DFT results

According to r2SCAN+rVV10, a (10-14) slab of sodium samarium telluride (NaSmTe₂) (space group R-3m) has a γ_surf of 0.45 J/m^2. At the r2SCAN level, a (110) slab of Dy₄Cu₃Ga intermetallic (space group Im-3m) shows a γ_surf of 1.16 J/m^2.